DFT results

[PBEsol] α-cristobalite SiO2(101) slab bearing 4.9 single silanols (≡Si-OH) per square nanometer of surface, band of the O-H stretch of hydrogen-bonded OH bonded to Si (mixed with the O-H stretch of hydrogen-bonded OH bonded to Ge; the lower in wavenumber of 2 such; one mode per cell) at the reacting site before the step Ge-O-H* + Hf(NMe2)4 → Ge-O-Hf(NMe2)3* + HNMe2 (earlier: GeCl4 binds at O-H and loses Cl as HCl, then H2O replaces the grafted group's Cl with OH, releasing HCl (three times)), 1.6 nm² cell: average interatomic distance in the bonds that stretch = 1.006 Å